First-principles data

compound, space group, system, functional, volume [Å³/atom]
Sr4Te3, R-3m, at 2 GPa, HSE06 hybrid DFT, 39